{"formula": "free-standing (001) slab of tetragonal (P42/nmc) ZrO2 with 6 cation layers", "case": "3.6 × 3.6 × 5.2 Å cell setting, +3% equibiaxial strain, adsorbate-free, no symmetry breaking allowed", "xc": "r2SCAN on r2SCAN+rVV10 geometries", "remark": "not checked against measurements; keeps its phase only while its symmetry is held", "E_surf (mean of both faces, relative to the equally strained crystal) [J/m²]": 1.38, "ΔE vs. unstrained bulk m-phase (P21/c) [meV per cation]": 563.6, "vacuum-level difference ΔE_vac between the two sides (absolute value) [eV]": 0.00}
{"formula": "face-centered cubic Ir", "xc": "TASK", "remark": "not checked against measurements", "total Fermi surface area, summed over both spins [Å⁻²]": 82.4, "Fermi velocity averaged over the Fermi surface [×10⁵ m/s]": 9.25, "density of states at the Fermi level [states/(eV atom)]": 0.833}
{"formula": "clean (110) facet of Mo", "case": "reaction Hf(NMe2)4 → Hf(NMe2)3* + NMe2* (Hf(NMe2)4 = tetrakis(dimethylamido)hafnium) at a full inhibitor layer of pyridine (bound by pyridine → C5H4N* + ½ H2; 4.6 per nm²), 1.54 nm² periodic slab model", "xc": "r2SCAN+rVV10", "reacting Hf–N bond distance at the saddle point [Å]": 2.77, "reacting N–Mo bond distance at the saddle point [Å]": 2.19}
{"formula": "α-quartz SiO2", "case": "As-for-O substitution (As_O)", "xc": "G0W0@r2SCAN + r2SCAN relaxation energies", "remark": "the host's gap may be too narrow; not converged with the cell's size; not checked against measurements", "transition level ε(0/+1) measured from the VBM [eV]": 3.57, "acceptor ionization energy (-1/0) [eV]": 6.41}